Calculated properties

1. CH3OH* dissociating to CH3O* + H* on Rh(111) at 2.5 Me-amd/nm², 1.57 nm² cell, Me-amd: N,N'-dimethylacetamidinate: rev-vdW-DF2 (remark: this method missed its lab check on clean surfaces' barriers; it binds differently on the clean surface; the clean surface's cell may differ in width) change in transition-state energy from the clean surface, with both energies relative to the gas -0.14 eV
2. wurtzite GaN (space group P63mc), Re on Ga's site, charge +1, spin 1/2, about Cs symmetry, nucleus: N with 1 Re at 1.93 Å and 3 Ga at 1.98 to 2.00 Å, 1.93 Å from the atom with the most spin, mean of 2 alike: hybrid DFT (HSE06) (remark: the sign means little, as η is near 1) ¹⁴N quadrupole coupling constant e²qQ/h 0.31 MHz, ηQ 0.93
3. GaAs(110), with one OH on each top Ga and one H on each top As, Ti atom (in Cl3Ti; bonded to 3 Cl, and to O of the surface) of the adsorbed product of the step O-H* + TiCl4 → O-TiCl3* + HCl, coverage 0.74 per nm²: PBEsol ΔSCF on r²SCAN+rVV10 geometries (remark: its lab check passed, but had no case like this; the surface is metastable, as it has a lower form; its calibration, in a metal, may not carry over; the product may have lower forms; less sure, as electrons probably drifted into a level that the hole pulls down; less sure for a transition metal in a compound) BE(Ti 2p3/2) relative to E_vac of the surface prior to adsorption (single-line experimental calibration) 461.74 eV
4. Al vacancy near the interface of SiO2 on the polar faces of Al0.25Ga0.75N, d = 5.9 Å from interface 1 on the Al0.25Ga0.75N side, metal-polar Al0.25Ga0.75N (0001) contacting SiO2, 4×N coordination: TASK (remark: one site in one model; a metastable level in HSE06; a broken-symmetry spin state; the same calculation in HSE06 missed its lab check) ε(+1/0) − E_VBM, Al0.25Ga0.75N 0.08 eV
5. the reaction Mo(NH)I* → Mo(HI)N* on Mo/N-terminated β-Mo2N(001): rev-vdW-DF2 (remark: a lower path, on which other bonds change too, may exist) nitrogen-hydrogen distance in the activated complex (bond being broken) 2.02 Å, I···H distance in the TS geometry (bond making) 1.68 Å, ν‡ (magnitude of the imaginary frequency, fixed slab) 477 cm^-1, transition-state net Bader charge of the adsorbate -0.43 e, zero-point energy correction to the forward activation energy -0.14 eV
6. adsorbate-free Cu (100) facet, adsorbed atomic F, areal coverage of 0.99 per square nanometer: r²SCAN on r²SCAN+rVV10 geometries post-adsorption work function φ 4.88 eV
7. gaseous RhBr2, name: rhodium dibromide: binary-encounter-Bethe (BEB) theory on G0W0 levels//ωB97X-D3(BJ) (remark: not checked against measurements) 12 eV total electron ionisation (EI) cross-section 0.843 Å², 15 eV total electron ionisation (EI) cross-section 3.31 Å², 20 eV total electron ionisation (EI) cross-section 6.83 Å², 30 eV total electron ionisation (EI) cross-section 11.0 Å², 50 eV total electron ionisation (EI) cross-section 13.9 Å², 70 eV total electron ionisation (EI) cross-section 14.2 Å²
8. antipolar orthorhombic (Pbca) HfO2 with Ti on 6.25% of the cation sites, clamped to the polar phase's (001) plane at +1% biaxial strain, in its own lowest orientation, one quasi-random Hf30Ti2O64 cell: DFT (LDA) (remark: not checked against measurements) total energy difference with respect to the Pca2_1 ferroelectric film -19.9 meV per formula unit
9. non-crystalline Ta3N5, reaction Ta-N + NH3 → Ta-NH2 + H-N of one molecule with one Ta-N bond, local geometry of one site picked for low-energy transition and final states: 2.2 Å bond from the attacked Ta (6 N ligands) to the leaving N (bound to 3 Ta, angles to the bond 94° and 172°): r²SCAN+rVV10 (remark: a learned potential made the glass; other bonds change too) zero-point energy correction to the pre-reaction complex energy (relative to the free gas and the empty glass) 0.11 eV
10. Pt interstitial in a-Ta40W35Si25, largest-void insertion with ionic relaxation, mean of the per-site values: RPBE on r²SCAN geometries (remark: not checked against measurements; a learned potential made the glass; the glass settled further at some sites) E_sol vs. bulk Pt -0.30 eV
11. Ge(100)-(2×1), with one H on each dimer atom, N atom (in C6H18N3Sn; bonded to 2 C and Sn; one of 3 alike) of the adsorbed product of the step Ge-H* + Sn(NMe2)4 → Ge-Sn(NMe2)3* + HNMe2, coverage 0.78 per nm²: HSE06 ΔSCF on r²SCAN+rVV10 geometries (remark: its lab check passed, but had no case like this; the product may have lower forms) BE(N 1s) relative to E_vac of the surface prior to adsorption (single-line experimental calibration) 402.16 eV
12. gas-phase dissociative ionization e⁻ + GaCl2(hfac) → GaCl(hfac)⁺ + Cl + 2 e⁻, hfac: hexafluoroacetylacetonato: ωB97M-V//ωB97X-D3(BJ) (remark: not checked against measurements) 0 K thermochemical threshold energy 11.66 eV
13. tetragonal MoSi2 (molybdenum disilicide) (space group I4/mmm, No. 139), cleavage fracture on a (001) plane decorated with Ta_Mo substitutional defects, C11b structure with 2.44 Ta atoms per nm² (equivalently 1 per 4 2D primitive cells), neutral cell, separation between planes 1.33 Å apart, both cleavage faces terminated by Si: r²SCAN+rVV10 on r²SCAN geometries (remark: not checked against measurements) change in rigid work of separation per Ta atom relative to the pure crystal -0.07 eV, rigid-block cohesive strength estimated at the separation of maximum traction in r2SCAN 35.8 GPa, relative change in cohesive strength vs. the pure crystal (estimated at the r2SCAN peak-stress separation) -1.5 %
14. CH3CH2OH(ads) → CH2CH2OH(ads) + H(ads) on chd-precovered (1.9 nm⁻²) Ru(0001), 1.59 nm² cell, chd: 1,3-cyclohexadiene: harmonic transition-state theory on optB88-vdW//rev-vdW-DF2 (remark: the same calculation in rev-vdW-DF2 missed its lab check on clean surfaces' barriers; any barrier to entering the layer is left out) log10(sr) at 300 °C, with sr the reactive sticking coefficient without blocking by the layer -4.2
15. V_O with added N near the a-Al2O3/a-InGa3Zn2O8 interface, a-Al2O3 side of interface 2, d = 0.4 Å: DFT (r2SCAN) (remark: one site in one model; the defect moves or rebonds away from this site; includes a wider rearrangement of the stack; an unsure charge correction; the same calculation in HSE06 missed its lab check) thermodynamic transition level ε(+5/+4) relative to the valence band maximum of amorphous InGa3Zn2O8 0.73 eV
16. AlN(10-10), with one NH2 on each top Al and one H on each top N, Zr atom (bonded to 4 Cl, and to 2 N of the surface) of intact adsorbed ZrCl4, coverage 1.08 per nm²: r²SCAN ΔSCF on r²SCAN+rVV10 geometries (remark: its lab check passed, but had no case like this; its calibration, in a metal, may not carry over; less sure for a transition metal in a compound) BE(Zr 3d5/2) relative to E_vac of the surface prior to adsorption (single-line experimental calibration) 186.20 eV
17. Zn2SnO4 (space group P4122), Re on Zn's site, on the 4a site with 6 O neighbours at a mean 2.13 Å: DD-RSH-CAM emission bandwidth at room temperature for electron capture by a center of charge +3 0.74 eV
18. cubic AlSc (space group Pm-3m, No. 221), freestanding 0.78-nm-diameter nanowire oriented along the [110] direction, Al6Sc6 per period, 12 atoms in total: RPBE on rescaled r²SCAN geometries (remark: not checked against measurements) energy ΔE above the bulk crystalline phase (T = 0 K) 0.860 eV atom⁻¹, energy relative to bulk, normalised to the nominal surface area (T = 0 K) 1.38 J/m^2
19. diamond cubic silicon (space group Fd-3m, No. 227), oxygen–fluorine defect pair (O_i–F_i), net spin moment: 1 μB for charge 0, 0 μB for charge -1, metastable defect configuration for charge 0: DD-r²SCAN (remark: one charge is never the lowest (negative U); from an extrapolated curve; such barriers missed their lab check, and real ones can be far lower) Marcus barrier height for electron trapping at the defect with charge 0 0.19 eV, Eb,p (classical, CC diagram, q = -1 before capture) 0.00 eV, activation barrier for capture of a hole at charge -1, Marcus model 0.01 eV
20. fluorinated monoclinic HfO2(001) (7.6 bridging fluorine atoms per square nanometre), modified by replacement of O with 2 fluorine atoms, 0.9 per square nanometre, recoil ejection of HfF from the surface, centre-of-mass kick of 16.03 eV on HfF along the outward normal, anchored by 3 Hf-O and 3 Hf-F bonds, Hf lying 1.70 Å under the highest atom, 1.06 nm² cell, 0 K, one trajectory: r²SCAN molecular dynamics (remark: may be off, as the trajectory didn't conserve energy well) HfF4 desorption angle, measured from the normal as it comes clear 28 degrees, surface-parallel component of the HfF4 translational energy at escape 0.66 eV, rotational and vibrational kinetic energy of HfF4 on leaving the surface 0.38 eV, Ek(slab) when the HfF4 gets clear of the surface 2.24 eV, maximum displacement magnitude among slab atoms when the HfF4 has just cleared the surface 4.94 Å
21. rhombohedral lanthanum aluminate (space group R-3c, No. 167), substitutional nickel on the aluminum site (NiAl), lowest-energy configuration for each charge state: DFT (r2SCAN) (remark: rough, as the host's stress is far from linear; not checked against measurements) pressure derivative of the (0/-1) level position above the valence-band maximum 29 meV/GPa, pressure coefficient of the energy separation from the (0/-1) level up to the CBM -35 meV/GPa
22. the reaction CH2CHCH(CH2)O* → CH2CHCHCH2* + O* on Ir(100): r²SCAN+rVV10//rev-vdW-DF2 (remark: the same calculation in rev-vdW-DF2 missed its lab check) reaction barrier measured from the adsorbed reactant 0.73 eV
23. an O vacancy with 2 N in place of 2 O beside it near the interface of orthorhombic HfO2(100) on amorphous SiO2, 0.3 Å into the orthorhombic HfO2 from interface 1: hybrid DFT (HSE06) (remark: one site in one model; the defect moves or rebonds away from this site; this method missed its lab check) 14N isotropic hyperfine interaction at the main spin-bearing atom, charge state +1 29.4 MHz
24. orthorhombic Si2N2O (disilicon dinitride oxide) (space group Cmc21, No. 36), oxygen–aluminum defect pair (ON–AlSi), lowest-energy configuration for each charge state: hybrid DFT (HSE06) (remark: the supercell may bias an open shell's anisotropy; not checked against measurements) dE_f/dε_∥ ((001) biaxial strain, tension positive, charge state +1, EF = E_VBM) -20 meV/%, ∂E_form/∂ε for [100] uniaxial loading with free lateral relaxation, tensile strain positive, charge +1, Fermi energy at the VBM -23 meV/%